Calculated properties

formula  symmetry  theory  result
Co2ZnS4  C2/m  hybrid DFT (HSE06)  theoretical band gap 1.29 eV
Ba3VO6B  P21  DFT (r2SCAN)  ΔHf -2.92 eV atom⁻¹
lutetium oxide chloride (LuOCl)  R-3m  HSE06+D3  V/N 17.8 Å3/atom
SnSr3TeS7  P63  r2SCANh  magnetization M 0.00 Bohr magnetons per atom